Simulation summary

Within r2SCAN meta-GGA, an In atom (bonded to 6 O at 2.04 to 2.53 Å) in a-InGaZnO (In:Ga:Zn = 10:1:1) (defect-free, quenched sample 5) (remark: such values missed their lab check, which had only other elements; a learned potential made the glass) is found to have a ¹¹⁵In NQCC (C_Q) of -314 MHz and an asymmetry parameter η of the electric field gradient tensor of 0.66.